Computed values

DFT-LDA run on O1 Sc1 Ti1(1 1 0) surface (space group P4/nmm, No. 129), 6.6 Å slab (remark: doubtful: it includes the strain energy of another functional's geometry) finished: γ_surf = 1.79 J/m2
HSE run on C6 Nb1 Ta3 V2 (space group P4mm, No. 99), neutral C-site vacancy (next to 1 Nb and 5 Ta), periodic cell with 48 atoms finished: average DOS within approximately ±0.4 eV of the Fermi level = 0.339 states/eV per atom
GGA-PBEsol run on VCoAs (space group Pnma), Ti substituting for V, 1 in 8 finished: average DOS within approximately ±0.4 eV of the Fermi level = 0.879 states/eV per atom, spin polarization P close to the Fermi level = 18.45 %, total magnetic moment per cell = 5.301 Bohr magnetons, largest local magnetic moment (spin contribution) = 0.657 Bohr magnetons
optB88-vdW run on H2 S3 Se1 V2 (space group Pm, No. 6) finished: volume per atom = 14.0 Å^3/atom
DFT-LDA run on Ga2 S2 Te1 (space group I4_1md, No. 109), Ga-site Rh, substitution level 1/16 (remark: doubtful: it includes the strain energy of another functional's geometry) finished: substitution energy = 2.09 eV
r2SCAN+SOC run on Ir1 Ru7 Si8 (space group Fmmm, No. 69), neutral antisite Ir on the Si sublattice (next to 1 Ir, 7 Ru and 6 Si), periodic cell with 32 atoms (remark: doubtful) finished: average DOS within approximately ±0.4 eV of the Fermi level = 0.390 states/eV per atom
r²SCAN run on Ge2 Li2 Lu1 Pt2 Y1 (space group P-4m2, No. 115) finished: energy relative to the composition-weighted average of LiLuPtGe and LiYPtGe in their F-43m forms = 0.29 meV per atom
MACE-MPA-0+D3(BJ) (machine-learned potential) run on Ge1 Hf2 O8 Sn1 (space group P2/m, No. 10), neutral interstitial H, 24 atoms per supercell, pure elements as reference finished: E_form = -0.35 eV